DFT results

Within vdW-DF, tetragonal HgPd₃ [I4/mmm] (remark: without LO-TO splitting) is found to have a highest zone-center phonon frequency of 170 cm⁻¹.